formula	space group	case	theory	remark	result
HfMoGe	P31m	Sc substituting for Hf, 1 in 9	GGA-PBEsol	-	electronic density of states near the Fermi level (within about 0.4 eV) 0.880 states/eV per atom
CaSi$_{3}$	I4/mmm, #139	Mg at the Ca position (17-fold site), 1 out of 16	GGA-PBEsol	-	electronic density of states near the Fermi level (within about 0.4 eV) 0.357 states/eV per atom
Nb$_{2}$Pt$_{9}$Au	P4/mmm, #123	neutral missing Pt atom (site 1 of 4), 24-atom host supercell	TM	-	electronic density of states near the Fermi level (within about 0.4 eV) 0.536 states/eV per atom
VTa$_{4}$NbC$_{6}$	P3m1, #156	Mn at the vanadium position, 1 out of 4	AM05	-	electronic density of states near the Fermi level (within about 0.4 eV) 0.391 states/eV per atom; DOS spin polarization near E$_{F}$ 7.59 %; total spin moment per cell 2.707 Bohr magnetons; largest on-site spin moment 2.172 Bohr magnetons
beta1-Cu$_{3}$Al	Fm$\bar{3}$m, #225	Hg at the Al position, 1 out of 8	HSE06 hybrid DFT	-	electronic density of states near the Fermi level (within about 0.4 eV) 0.218 states/eV per atom
C15 TiCo2	Fd-3m	-	DFT-LDA	-	electronic density of states near the Fermi level (within about 0.4 eV) 1.411 states/eV per atom
YFe$_{2}$BSi	I4mm, #107	neutral missing B atom, 25-atom host supercell	GGA-PBEsol	doubtful: it relaxed to a cell whose proportions differ from the given one's by over 8%	electronic density of states near the Fermi level (within about 0.4 eV) 0.865 states/eV per atom; DOS spin polarization near E$_{F}$ -26.05 %; total spin moment per cell 8.146 Bohr magnetons; largest on-site spin moment 1.539 Bohr magnetons
Ga2InB3AsSb5	Pmm2	-	BEEF-vdW	-	electronic density of states near the Fermi level (within about 0.4 eV) 0.091 states/eV per atom
CoRh15Al16	Fm-3m	-	HSE06 hybrid DFT	-	electronic density of states near the Fermi level (within about 0.4 eV) 0.200 states/eV per atom
Sc$_{3}$Zr	C2/m, #12	Nb at the Sc position (site 1 of 3), 1 out of 24	r2SCAN+SOC	-	electronic density of states near the Fermi level (within about 0.4 eV) 1.437 states/eV per atom
FeCo$_{5}$Al$_{6}$	Cmmm, #65	-	DFT-LDA	-	electronic density of states near the Fermi level (within about 0.4 eV) 0.459 states/eV per atom
AlB2-type ZrB2	P6/mmm	-	r2SCAN meta-GGA	-	electronic density of states near the Fermi level (within about 0.4 eV) 0.100 states/eV per atom
TiNiSi	P$\bar{6}$2m, #189	neutral missing Ti atom, 27-atom host supercell	r2SCAN meta-GGA	doubtful: the average over energy may be far from the value at the Fermi level itself, and can even change the other way	electronic density of states near the Fermi level (within about 0.4 eV) 0.634 states/eV per atom
YAu$_{2}$Al$_{4}$Si	P4/nmm, #129	Cu at the Au position (5-fold site), 1 out of 8	HSE12	-	electronic density of states near the Fermi level (within about 0.4 eV) 0.169 states/eV per atom
Sc$_{4}$TiAl$_{3}$	P4/mmm, #123	-	v2-sregTM	-	electronic density of states near the Fermi level (within about 0.4 eV) 0.694 states/eV per atom; DOS spin polarization near E$_{F}$ 7.90 %; largest on-site spin moment 1.491 Bohr magnetons
La4Ni3O8	Fmmm	Al substituting for Ni (site 1 of 2), 1 in 6	HSE06 hybrid DFT	-	electronic density of states near the Fermi level (within about 0.4 eV) 0.026 states/eV per atom; DOS spin polarization near E$_{F}$ 62.34 %; total spin moment per cell 4.996 Bohr magnetons; largest on-site spin moment 1.168 Bohr magnetons